Calculated properties

Formula	System	Theory	Remark	Result
a-SiO2 with 4.1 Si-CH3 groups/nm²	etch step (*O)3Si(CH3) + HF(g) → (*O)2SiF(CH3) + *OH (HF breaking the Si-O back bond), Si center with bond distances of 1.62, 1.64 and 1.67 Å to O and 1.85 Å to C before reaction, 1.62 Å bond cleaved, 1.45 nm² simulation cell	rev-vdW-DF2//r²SCAN+rVV10	r2SCAN+rVV10 missed its lab check on barriers; may include the release of crowding strain; one patch of a glass that a learned potential made; one site of one small amorphous model	reaction barrier measured from the adsorbed initial state 1.05 eV; ΔETS vs. isolated reactants 0.65 eV; Ea (reverse) 0.80 eV
H-covered Si(001)-2×1, strained by +1.5% in its plane	reaction H* + H* → H2(g) (recombinative desorption) at neighbouring atoms of two dimers in one row (Si-H and Si-H), 2.44 nm² cell	rev-vdW-DF2//r²SCAN+rVV10	r2SCAN+rVV10 missed its lab check on barriers	activation barrier 2.09 eV; barrier for the back reaction of the adsorbed products -0.07 eV; effective energy barrier including the desorption step (largest climb from any state to any later state) 2.22 eV